{"compound": "TiSn2O6", "space_group": "#162", "system": "P-31m order with 33% unlike pairs", "method": "MACE-MPA-0 (machine-learned potential)", "remark": "doubtful: a label or description may not fit the structure that was computed", "energy measured from that of the P-31m ordering with an unlike-pair fraction of 67% [meV per atom]": -64.78}